Calculated properties

Q: What does HSE06 + spin-orbit coupling give for orthorhombic Bi₃ScO₇ (space group No. 20)?
A: The intrinsic carrier concentration at room temperature is 3e+18 cm^-3, the intrinsic carrier concentration at 600 K is 3.6e+19 cm^-3 and the intrinsic carrier concentration at 900 K is 1.3e+20 cm^-3.

Task: estimate the r2SCAN+rVV10 result for Nb2NiSe2S4 (space group C2/m) (at 300 K).
Answer: median free path ℓ of the phonons that carry heat 91 nm, thermal-conductivity-weighted median phonon group velocity 2.9 km s⁻¹ and median relaxation time τ of the heat carriers 25 ps

Q: What does r2SCAN+U give for monoclinic TiVO₄ (space group No. 8) (at 600 K)?
A: The median free path ℓ of the phonons that carry heat is 12 nm, the thermal-conductivity-weighted median phonon group velocity is 3.8 km s⁻¹ and the median relaxation time τ of the heat carriers is 2.5 ps.

Q: What does r²SCAN give for monoclinic Sr₆AlIr₂O₁₂ (space group No. 12)?
A: The nearest-neighbour Al–O distance is 1.90 Å, the nearest-neighbour Ir–O distance is 1.94 Å and the nearest-neighbour Sr–O distance is 2.43 Å.

Q: What does r²SCAN give for tetragonal BeZnSn₂As₄ (space group No. 82)?
A: The optical permittivity ε_opt is 12.4, the ionic dielectric constant ε_ion is 2.01, the refractive index n is 3.52, the Δn is 0.057, the below-bandgap Fresnel reflectance is 0.311 and the clamped-ion polarisability is 35.8 Å³ per formula unit.

Task: estimate the r2SCAN+rVV10 result for triclinic MgAl₂Te₂Se₂ (space group No. 1).
Answer: Mg root mean square displacement (1D RMSD) at 298 K 0.127 Å, Al root mean square displacement (1D RMSD) at 298 K 0.112 Å, Te root mean square displacement (1D RMSD) at 298 K 0.114 Å and Se root mean square displacement (1D RMSD) at 298 K 0.114 Å

Q: What does r2SCAN+U give for cubic K₂NaCo(NO₂)₆ (space group No. 202)?
A: The K root mean square displacement (1D RMSD) at 0 K is 0.066 Å, the Na root mean square displacement (1D RMSD) at 0 K is 0.080 Å, the Co root mean square displacement (1D RMSD) at 0 K is 0.039 Å, the N root mean square displacement (1D RMSD) at 0 K is 0.056 Å and the O root mean square displacement (1D RMSD) at 0 K is 0.073 Å.

Task: estimate the r2SCAN+U and HSE06 result for NiCr2TiO6 (space group R3).
Answer: longitudinal piezoelectric e constant maximised over direction 0.83 C m⁻², highest longitudinal piezoelectric charge constant d 3.3 pC/N, highest shear-mode piezoelectric charge coefficient 6.3 pC/N, absolute value of the hydrostatic piezoelectric charge coefficient 1.2 pC/N, maximum longitudinal piezoelectric voltage coefficient 25.4 mV m/N and largest squared thickness coupling factor 1.4 %

Q: What does r²SCAN give for ZrCuSi (space group Pnma)?
A: The maximum phonon wavenumber is 382 cm^-1, the average phonon wavenumber is 217 cm^-1, the Debye temperature from the mean phonon frequency is 417 K, the widest phononic band gap is 63 cm^-1, the E_ZPE is 40.4 meV per atom and the specific heat cv at 298 K is 0.369 J g⁻¹ K⁻¹.

Task: estimate the r2SCAN + spin-orbit coupling result for holes in CaPdBN (space group P4/nmm) (remark: The undoped crystal's own electrons and holes change the coefficient by 10 μV/K or more up to 10²⁰ per cm³ at 300 K, up to 10²¹ at 600 K and up to 10²¹ at 900 K, and the second set's often at heavier doping and lower temperature too. Those values, of which some even have their sign reversed, hang on the overlap, and on giving electrons and holes the same relaxation time. r2SCAN can close a real gap. HSE06 gives these bands no gap).
Answer: Seebeck coefficient S at room temperature and doping concentration 1e+18 cm⁻³ -3 μV/K, Seebeck coefficient S at room temperature and doping concentration 1e+19 cm⁻³ -2 μV/K, Seebeck coefficient S at room temperature and doping concentration 1e+20 cm⁻³ 5 μV/K and Seebeck coefficient S at room temperature and doping concentration 1e+21 cm⁻³ 35 μV/K

Q: What does r2SCAN+rVV10 give for tetragonal CdIn₂SnAs₄ (space group No. 121) (at 600 K)?
A: The frequency ω at which the normalized cumulative κL reaches 50% is 30 cm^-1 and the frequency ω at which the normalized cumulative κL reaches 90% is 78 cm^-1.

Q: What does r2SCAN + spin-orbit coupling give for electrons in rhombohedral KYO₂ (space group No. 166)?
A: The Seebeck coefficient S at T = 600 K and doping concentration 1e+18 cm⁻³ is -640 μV/K, the Seebeck coefficient S at T = 600 K and doping concentration 1e+19 cm⁻³ is -442 μV/K, the Seebeck coefficient S at T = 600 K and doping concentration 1e+20 cm⁻³ is -249 μV/K and the Seebeck coefficient S at T = 600 K and doping concentration 1e+21 cm⁻³ is -90 μV/K.

Q: What does r2SCAN + spin-orbit coupling give for holes in orthorhombic Sr₂Nb₂O₇ (space group No. 36)?
A: The Seebeck coefficient S at room temperature and doping concentration 1e+18 cm⁻³ is 696 μV/K, the Seebeck coefficient S at room temperature and doping concentration 1e+19 cm⁻³ is 498 μV/K, the Seebeck coefficient S at room temperature and doping concentration 1e+20 cm⁻³ is 299 μV/K and the Seebeck coefficient S at room temperature and doping concentration 1e+21 cm⁻³ is 108 μV/K.

Task: estimate the r2SCAN+U result for rhombohedral AgFe(CO₃)₂ (space group No. 148) (at 600 K).
Answer: frequency ω at which the normalized cumulative κL reaches 50% 57 cm^-1 and frequency ω at which the normalized cumulative κL reaches 90% 205 cm^-1

Task: estimate the r²SCAN result for orthorhombic TiSn₇O₁₆ (space group No. 71).
Answer: wavenumber ν̃ of the most intense IR line 401 cm^-1, infrared intensity IIR of the strongest IR-active phonon 6200 km/mol, total IR intensity 22302 km/mol and maximum polar-mode LO frequency ωLO 758 cm^-1

Q: What does HSE06 + spin-orbit coupling give for hexagonal BaAgSb (space group No. 194)?
A: The thermopower of the undoped material at room temperature assuming DOS-proportional scattering is 546 μV/K, the thermopower of the undoped material at 600 K assuming DOS-proportional scattering is 278 μV/K and the thermopower of the undoped material at 900 K assuming DOS-proportional scattering is 188 μV/K.